Calculated properties

## Al3Sc in Pm-3m, free-standing 0.71 nm thick (111) film, 3 atomic layers, with 3.5 Cl atoms/nm² adsorbed in an ordered layer on the top face, 300 K, current along [1-21]
PBEsol on rescaled r2SCAN geometries results
remark: not checked against measurements; for the clean film: very sensitive to the Fermi level
ballistic conductance relative to the clean film along the same crystal direction: 1.12